DFT results

We ran DFT (PBEsol) on a neutral C vacancy in Nb8CN3 in P-3m1 (48-atom cell) and found that its density of states N(E) averaged over approximately E$_{F}$ ± 0.4 eV is 0.494 states/eV per atom. We ran DFT (PBEsol) on the (010) surface of Sc2RuGeSi in C2/m (8.1 Å film) and found that its density of states N(E) averaged over approximately E$_{F}$ ± 0.2 eV is 0.883 states/eV per atom. We ran r2SCAN meta-GGA on substitutional Cr on the Y site (Cr$_{\mathrm{Y}}$) in YB$_{6}$ in Pm-3m, No. 221 (1 in 4) and found that its lattice parameter along the a axis is 4.106 Å and its lattice volume change on a per-atom basis is 1.147 %. When a (100)-cut slab of ordered Mg$_{0.25}$Zn$_{0.75}$O (about 11 Å thick, with Cd for the outermost Zn) is calculated with HSE12, the calculated E$_{g}$ is 1.99 eV.